TaBSe (space group R-3m) by r2SCAN+D3(BJ) => unit-cell edge length a 3.241 Å, length of lattice vector c 29.50 Å
orthorhombic GeSe, Pt_Ge defect, 12.5% Pt doping by r2SCAN+rVV10 => unit-cell edge length a 10.66 Å, cell parameter along the b axis 3.954 Å, length of lattice vector c 4.378 Å, average distance from the dopant site to its 3 nearest neighbors 2.429 Å, ΔV/V (per-atom volumes) -3.007 %
CaRh4As3 (space group P4/mmm), P substituting for As (8-fold site), 1 in 12 by r2SCAN => unit-cell edge length a 4.068 Å, length of lattice vector c 8.118 Å, average distance from the dopant site to its 8 nearest neighbors 2.431 Å, ΔV/V (per-atom volumes) -0.865 %
In7As3Sb4 (space group R3m), Sn_Sb defect (site 4 of 4), 8.33% Sn doping by r2SCAN => unit-cell edge length a 4.488 Å, length of lattice vector c 77.68 Å, average distance from the dopant site to its 4 nearest neighbors 2.767 Å, ΔV/V (per-atom volumes) -0.104 %